DFT results

HSE06 hybrid DFT run on rhombohedral TlGaF₆ (R-3) (remark: doubtful) finished: reciprocal of the direction-averaged inverse hole effective mass = 2.067 m0